{"formula": "ZnNiCoSc", "sg": "#216", "xc": "r2SCAN", "electrons per atom (filled shells, Zn 3d)": 9.9, "band centre from the Fermi level (filled shells, Zn 3d) [eV]": -6.94}
{"formula": "Sc4Co2PtZn", "sg": "R-3m", "xc": "r2SCAN", "electrons per atom (filled shells, Zn 3d)": 9.9, "band centre from the Fermi level (filled shells, Zn 3d) [eV]": -7.24}
{"formula": "Y3NiGa3Sn2", "sg": "P-62m", "xc": "r2SCAN", "electrons per atom (filled shells, Y 4d)": 2.1, "band centre from the Fermi level (filled shells, Y 4d) [eV]": -2.48, "electrons per atom (filled shells, Ni 3d)": 8.8, "band centre from the Fermi level (filled shells, Ni 3d) [eV]": -2.12, "electrons per atom (filled shells, Ga 4s)": 1.1, "band centre from the Fermi level (filled shells, Ga 4s) [eV]": -6.62}
{"formula": "Bi8Se7", "sg": "#164", "xc": "r²SCAN+rVV10", "electrons per atom (filled shells, Bi 6s)": 1.9, "band centre from the Fermi level (filled shells, Bi 6s) [eV]": -10.93, "electrons per atom (filled shells, Bi 6p)": 2.6, "electrons per atom (filled shells, Se 4p)": 4.5, "band centre from the Fermi level (filled shells, Se 4p) [eV]": -3.33}
{"formula": "MoO3", "sg": "#63", "xc": "r2SCAN", "electrons per atom (filled shells, Mo 4d)": 3.3, "band centre from the valence band top (filled shells, Mo 4d) [eV]": -4.37, "electrons per atom (filled shells, O 2p)": 4.7, "band centre from the valence band top (filled shells, O 2p) [eV]": -2.69}
{"formula": "InCdAgCl6", "sg": "#163", "xc": "r²SCAN+rVV10", "electrons per atom (filled shells, Ag 4d)": 9.9, "band centre from the valence band top (filled shells, Ag 4d) [eV]": -1.47, "electrons per atom (filled shells, Cd 4d)": 10, "band centre from the valence band top (filled shells, Cd 4d) [eV]": -7.39, "electrons per atom (filled shells, In 5s)": 0.8, "band centre from the valence band top (filled shells, In 5s) [eV]": -7.09}
{"formula": "C9H6O4Zn", "sg": "#14", "xc": "r²SCAN+rVV10", "electrons per atom (filled shells, Zn 3d)": 9.9, "band centre from the valence band top (filled shells, Zn 3d) [eV]": -4.75, "electrons per atom (filled shells, H 1s)": 0.7, "band centre from the valence band top (filled shells, H 1s) [eV]": -4.96, "electrons per atom (filled shells, C 2p)": 2.6, "band centre from the valence band top (filled shells, C 2p) [eV]": -4.66}
{"formula": "NaLaBr4", "sg": "P2/c", "xc": "r²SCAN+rVV10", "electrons per atom (filled shells, La 5d)": 1.6, "electrons per atom (filled shells, La 4f)": 0.2, "band centre from the valence band top (filled shells, La 4f) [eV]": -0.88, "electrons per atom (filled shells, Br 4p)": 5.5, "band centre from the valence band top (filled shells, Br 4p) [eV]": -1.17}
{"formula": "CeY3N4", "sg": "Cmmm", "xc": "r2SCAN", "electrons per atom (filled shells, N 2p)": 4.1, "band centre from the Fermi level (filled shells, N 2p) [eV]": -2.99}
{"formula": "Sc6CAs2", "sg": "#14", "xc": "r2SCAN", "electrons per atom (filled shells, As 4p)": 4.1, "band centre from the Fermi level (filled shells, As 4p) [eV]": -3.74}
{"formula": "Sn2PrBaS6", "sg": "#26", "xc": "r2SCAN", "electrons per atom (filled shells, Ba 5p)": 6.0, "band centre from the valence band top (filled shells, Ba 5p) [eV]": -12.48, "electrons per atom (filled shells, Pr 5d)": 1.8, "electrons per atom (filled shells, Sn 5s)": 1.4, "band centre from the valence band top (filled shells, Sn 5s) [eV]": -7.18, "electrons per atom (filled shells, Sn 5p)": 1.9}
{"formula": "CoNi2Rh", "sg": "I-4m2", "xc": "r2SCAN", "electrons per atom (filled shells, Co 3d)": 7.6, "band centre from the Fermi level (filled shells, Co 3d) [eV]": -3.04, "electrons per atom (filled shells, Ni 3d)": 8.8, "band centre from the Fermi level (filled shells, Ni 3d) [eV]": -2.24, "electrons per atom (filled shells, Rh 4d)": 8.4, "band centre from the Fermi level (filled shells, Rh 4d) [eV]": -3.20}